Calculated properties

Task: estimate the PET-MAD result for the (010) surface of MAB phase AlMo2B2.
Answer: ΔE_ads of undissociated N2 (relaxed and computed with an ML potential) -0.73 eV